scandium(III) telluride, freestanding sheet; LDA; m_e* 0.44 m_e
Na2HCl in R-3m, +1% biaxial strain in the (10-10) plane, other dimensions held; GGA-PBEsol; strain energy 0.110 meV/atom; avg. in-plane stress (+ = tension) 0.543 GPa
Hf5C2N3 in R-3m, -2.4% biaxial strain in the (0001) plane; MACE-MPA-0 (machine-learned potential); volume 11.6 Å3/atom
Mg3ZnO4 in C2/m, +1% biaxial strain in the (001) plane; PET-OMat-S (machine-learned potential); volume 9.9 Å3/atom